DFT results

BeSe2Zn (Pna21) | r2SCAN | ΔH_f: -0.88 eV per atom
La4O9Y2 (P21/c) | r2SCAN | theoretical band gap: 4.72 eV